## Sr2CrTaO6 (I4/m)
HSE results
electronic part of the relative permittivity (εel): 4.43
refr. index: 2.11
optical birefringence: 0.010
normal-incidence reflectivity from ε∞: 0.127
electronic polarizability αe: 15.6 Å³ per formula unit

## rock salt PbTe (Fm-3m)
r²SCAN and r²SCAN+rVV10 results
electronic part of the relative permittivity (εel): 23.5
ε_ion: 247
refr. index: 4.84
optical birefringence: 0.000
normal-incidence reflectivity from ε∞: 0.433
electronic polarizability αe: 14.4 Å³ per formula unit
lab value: electronic permittivity = 34.2 (5.6e+16 carriers per cm³, 300 K, p-type), refractive index = 5.73 (long-wavelength limit, n infinity)

## tetragonal Ba4Fe2I5S4 (I4/m)
HSE results
electronic part of the relative permittivity (εel): 4.88
refr. index: 2.21
optical birefringence: 0.271
normal-incidence reflectivity from ε∞: 0.142
electronic polarizability αe: 65.5 Å³ per formula unit

## triclinic CrF6In2 (P-1)
HSE results
electronic part of the relative permittivity (εel): 2.80
refr. index: 1.67
optical birefringence: 0.186
normal-incidence reflectivity from ε∞: 0.064
electronic polarizability αe: 12.3 Å³ per formula unit

## monoclinic AsGa3S3 (Cm)
r²SCAN results
electronic part of the relative permittivity (εel): 6.55
ε_ion: 3.58
refr. index: 2.56
optical birefringence: 0.099
normal-incidence reflectivity from ε∞: 0.192
electronic polarizability αe: 24.5 Å³ per formula unit

## SiSF2 (Pnna)
HSE results
electronic part of the relative permittivity (εel): 2.49
refr. index: 1.58
optical birefringence: 0.163
normal-incidence reflectivity from ε∞: 0.050
electronic polarizability αe: 5.81 Å³ per formula unit

## SrCaCr(PO4)2 (P-1)
r²SCAN+U and HSE06 results
electronic part of the relative permittivity (εel): 2.89
ε_ion: 5.50
refr. index: 1.70
optical birefringence: 0.046
normal-incidence reflectivity from ε∞: 0.067
electronic polarizability αe: 15.2 Å³ per formula unit

## cubic CaCu3Ga2O12Sb2 (Pn-3)
r²SCAN and HSE06 results
electronic part of the relative permittivity (εel): 4.24
ε_ion: 10.3
refr. index: 2.06
optical birefringence: 0.000
normal-incidence reflectivity from ε∞: 0.120
electronic polarizability αe: 25.7 Å³ per formula unit

## orthorhombic Cs2Pd3Se4 (Fmmm)
r²SCAN and r²SCAN+rVV10 results
electronic part of the relative permittivity (εel): 6.82
ε_ion: 2.42
refr. index: 2.61
optical birefringence: 0.508
normal-incidence reflectivity from ε∞: 0.199
electronic polarizability αe: 40.0 Å³ per formula unit

## triclinic Mn2NiO6Sn (P1)
HSE results
electronic part of the relative permittivity (εel): 5.31
refr. index: 2.30
optical birefringence: 0.194
normal-incidence reflectivity from ε∞: 0.156
electronic polarizability αe: 15.1 Å³ per formula unit

## BaCo(SO4)2 (P-1)
HSE results
electronic part of the relative permittivity (εel): 2.61
refr. index: 1.62
optical birefringence: 0.035
normal-incidence reflectivity from ε∞: 0.055
electronic polarizability αe: 14.0 Å³ per formula unit

## LaPO4 (P6222)
r²SCAN results
electronic part of the relative permittivity (εel): 2.79
ε_ion: 5.59
refr. index: 1.67
optical birefringence: 0.089
normal-incidence reflectivity from ε∞: 0.063
electronic polarizability αe: 8.71 Å³ per formula unit
lab value: LaPO4 (monazite, P21/c): refractive index = 1.787 (at 589 nm, middle principal value)